{"compound": "grain-boundary diffusion of Ti along the Σ11 (332)[1-10] symmetric tilt boundary of fcc Al", "method": "PBEsol", "remark": "the same calculation in r2SCAN missed its lab check; may depend on the cell's width", "activation energy for migration of the Ti interstitial or interstitialcy along [1-10] [eV]": 0.94}